Computed values

formula & space group & system & method & remark & result \\
\hline
InNb$_{2}$ & I4/mmm, no. 139 & - & r²SCAN & - & density of states within about 0.4 eV of the Fermi level 0.810 states/eV per atom \\
Al$_{2}$Mo$_{3}$W$_{3}$ & Pmm2, no. 25 & - & HSE03 & - & density of states within about 0.4 eV of the Fermi level 0.366 states/eV per atom \\
NbTi3O8 & Pmm2 & Cl substituting for O (site 2 of 6), 1 in 16 & PBEsol & - & density of states within about 0.4 eV of the Fermi level 0.366 states/eV per atom \\
pentavanadium octasulfide & C2/m, no. 12 & ruthenium incorporated on the vanadium sublattice (site 1 of 3), 1 in 10 & PBEsol & - & density of states within about 0.4 eV of the Fermi level 0.622 states/eV per atom; spin polarisation near the Fermi level 10.66 %; net spin moment of the cell 1.534 μB; largest spin moment on one atom 1.311 μB \\
SeTa$_{2}$ & P4/nmm, no. 129 & - & r²SCAN & - & density of states within about 0.4 eV of the Fermi level 0.550 states/eV per atom \\
YSi2 & P6/mmm & V substituting for Si, 1 in 24 & PBEsol & - & density of states within about 0.4 eV of the Fermi level 0.513 states/eV per atom; spin polarisation near the Fermi level 0.10 %; net spin moment of the cell 1.757 μB; largest spin moment on one atom 1.306 μB \\
BaGaIrO$_{6}$ & P312, no. 149 & - & PBEsol & - & density of states within about 0.4 eV of the Fermi level 0.656 states/eV per atom \\
AlGe$_{4}$La$_{2}$Ni$_{3}$ & P$\bar{4}$m2, no. 115 & gallium incorporated on the germanium sublattice (site 1 of 3), 12.5% Ga & MVS & - & density of states within about 0.4 eV of the Fermi level 0.414 states/eV per atom \\
Sc2InSe & P63/mmc & Cd substituting for In, 1 in 8 & HSE06 & - & density of states within about 0.4 eV of the Fermi level 0.469 states/eV per atom \\
L12 Ir$_{3}$V & - & magnesium incorporated on the vanadium sublattice, 1 in 8 & rev-vdW-DF2 & - & density of states within about 0.4 eV of the Fermi level 0.651 states/eV per atom \\
RuZn$_{3}$Zr$_{2}$ & R$\bar{3}$m, no. 166 & - & PBEsol & - & density of states within about 0.4 eV of the Fermi level 0.870 states/eV per atom \\
CrFe$_{2}$Pt$_{9}$ & P4/mmm, no. 123 & neutral iron vacancy, 48-atom cell & r²SCAN & not the ground state & density of states within about 0.4 eV of the Fermi level 0.828 states/eV per atom; spin polarisation near the Fermi level 16.54 %; net spin moment of the cell 46.47 μB; largest spin moment on one atom 3.618 μB \\
Cu$_{2}$LaZn$_{2}$ & I4/mmm, no. 139 & - & HSE06 & - & density of states within about 0.4 eV of the Fermi level 0.550 states/eV per atom \\
cubic perovskite BaNbO3 & Pm-3m & - & LDA & - & density of states within about 0.4 eV of the Fermi level 0.250 states/eV per atom \\
HfMn$_{8}$Ni$_{7}$ & Fd$\bar{3}$m, no. 227 & far pair & PBEsol & - & density of states within about 0.4 eV of the Fermi level 0.835 states/eV per atom; spin polarisation near the Fermi level -38.29 %; net spin moment of the cell 61.43 μB; largest spin moment on one atom 3.371 μB \\
In$_{8}$N$_{5}$P$_{3}$ & Pm, no. 6 & gallium incorporated on the indium sublattice (site 5 of 8), 1 in 16 & MS-B86bl & - & density of states within about 0.4 eV of the Fermi level 0.073 states/eV per atom \\
Au$_{4}$Cu$_{3}$ & I4/mmm, no. 139 & neutral copper vacancy (13-fold site), 35-atom cell & GAM & - & density of states within about 0.4 eV of the Fermi level 0.289 states/eV per atom \\
C$_{3}$Hf$_{2}$NbW & P$\bar{1}$, no. 2 & - & PBEsol & - & density of states within about 0.4 eV of the Fermi level 0.353 states/eV per atom; energy of mixing from Hf2W2C3 and Hf2Nb2C3 in the C2/m structure -4.278 meV/atom \\
TaMoS3Se & Cm & F substituting for S (site 1 of 3), 1 in 18 & HSE12s & - & density of states within about 0.4 eV of the Fermi level 0.343 states/eV per atom \\
Al$_{6}$MoTi & P4/mmm, no. 123 & neutral antisite aluminum on the molybdenum sublattice, 32-atom cell & r²SCAN & - & density of states within about 0.4 eV of the Fermi level 0.316 states/eV per atom \\
In13Bi3 & Amm2 & - & r²SCAN & - & density of states within about 0.4 eV of the Fermi level 0.458 states/eV per atom \\
iron monoboride & Cmcm, no. 63 & molybdenum incorporated on the iron sublattice, 1 in 12 & N12 & - & density of states within about 0.4 eV of the Fermi level 0.774 states/eV per atom; spin polarisation near the Fermi level -41.60 %; net spin moment of the cell 16.43 μB; largest spin moment on one atom 1.642 μB \\
Al$_{2}$LaPt$_{3}$ & Cmcm, no. 63 & neutral antisite lanthanum on the aluminum sublattice, 24-atom cell & HISS & - & density of states within about 0.4 eV of the Fermi level 0.362 states/eV per atom \\
CuIr$_{3}$ & C2/m, no. 12 & neutral copper vacancy, 36-atom cell & BEEF-vdW & - & density of states within about 0.4 eV of the Fermi level 0.965 states/eV per atom \\